DFT results

trigonal Mg3Cd3STe5 (P3m1, No. 156), neutral S vacancy defect (VS), vs. pure elements, 48 atoms/cell | PET-MAD-S 1.6 (machine-learned potential) | formation energy 2.79 eV
Fe2Co3, thin (0001)-oriented layer, film thickness ~10 Å, {111}-oriented with respect to the parent cubic axes | r²SCAN (remark: not the ground state) | vacuum work function 4.92 eV
cubic Sr2LaFeO6 (Fm-3m, No. 225) | MACE-MPA-0 (machine-learned potential) (remark: not the ground state) | Poisson's ratio from the Hill-averaged bulk and shear moduli 0.346 | longitudinal sound speed in the polycrystalline material 5.557 km s⁻¹ | v_t (polycrystal) 2.693 km s⁻¹ | θ_D from elastic constants 369.2 K
In3Ga5As8 (Pm), neutral Ga-on-In antisite (site 3 of 3), 32-atom cell, from the pure elements | HSE (remark: doubtful: it includes the strain energy of another functional's geometry) | formation energy -0.18 eV
rhombohedral PdCu6 (R-3m, No. 166), neutral antisite Pd on the Cu sublattice (PdCu) (site 3 of 3), 28 atoms per supercell | r²SCAN | maximum host-atom displacement 0.139 angstrom
PtPd2Ni5 (Pmm2), neutral Pd-on-Pt antisite, 32-atom cell | r2SCAN+rVV10 (remark: doubtful: the cells may be in different spin or electronic states, so their differences needn't come from the stated change) | density of states within about 0.4 eV of the Fermi energy 1.061 states/eV per atom | spin polarisation in the vicinity of the Fermi level -70.24 % | net spin magnetization integrated over the cell 20.72 Bohr magnetons
orthorhombic Bi2SSe2 (Pnma, No. 62), (001) surface, film thickness 17.3 Å | HSE | avg. NN distance r_NN 2.698 angstrom | film thickness measured between the outermost atomic centers 15.78 angstrom | closest atom–atom distance 2.547 angstrom
RuRh2Pt (I-4m2), (100) surface, 5.7 Å film | HSE | density of states within about 0.2 eV of the Fermi energy 1.027 states/eV per atom
IrCuAl2 (Cmme), (110) surface, 8.6 Å film | LDA (remark: doubtful: it includes the strain energy of another functional's geometry) | surface energy 1.91 J/m²
LiNbO3-type LiUO3 | HSE (remark: doubtful) | calculated largest energy gap near the Fermi level 3.450 eV
monoclinic HfTiNb2Co2Si4 (Cm, No. 8) | GGA-PBEsol | E_form -0.83 eV/atom
monoclinic Sc2GaAl5N8 (Cm, No. 8) | DD-r2SCANH | calculated largest energy gap near the Fermi level 5.479 eV | calculated HOMO-LUMO gap 5.479 eV
HfZrCu2Sn4 (P4mm), Y substituting for Zr, 1 in 4 | r2SCAN+SOC | density of states within about 0.4 eV of the Fermi energy 0.394 states/eV per atom
tetragonal BaSrCa2Te8 (P422, No. 89) | LDA (remark: doubtful: it includes the strain energy of another functional's geometry) | E_form -1.16 eV/atom
MoCrAsP3 (Cm) | HSEsol | calculated bandgap 0.00 eV
Cs3H2F (I4/mmm), (110) surface, 12.2 Å film | HSE | valence band maximum below the vacuum level 3.67 eV
rhombohedral Ti2Si2MoC5 (R3m, No. 160), neutral C vacancy defect (VC) (next to 1 Mo and 3 Si), 40 atoms per supercell | WC | density of states within about 0.4 eV of the Fermi energy 0.329 states/eV per atom
6H-PbI2 (P3m1) | LDA (remark: doubtful: it includes the strain energy of another functional's geometry) | E_form -0.94 eV/atom [observed: PbI2 (P-3m1): formation enthalpy -41.8 kcal/mol (298 K)]
tetragonal La2IrPd3Ga4 (P-4m2, No. 115), neutral Pd self-interstitial (Pd_i), vs. pure elements, 30 atoms/cell | r2SCAN+SOC (remark: doubtful: it includes the strain energy of another functional's geometry) | formation energy 0.59 eV
Sr4IrS6 (R-3c) | r²SCAN | cell volume per atom 24.0 Å3/atom
cubic Pt3Al, Sn on the Pt site (SnPt), 1 in every 24 substituted | r2SCAN+rVV10 | substitutional energy -0.36 eV
tetragonal BaAu2GaGe (P4/nmm, No. 129), (100) surface, film thickness 9.2 Å | LDA | vacuum work function 3.89 eV
tetragonal Ni2B (I4/mcm, No. 140), Al on the B site (AlB), doped with 25% aluminum | optB88-vdW (remark: doubtful: the k-mesh, or the interpolation on it, may be too coarse) | density of states within about 0.4 eV of the Fermi energy 0.663 states/eV per atom
BaPdAs, thin (11-20)-oriented layer, thickness ≈ 9 Å | HSE | calculated bandgap 0.00 eV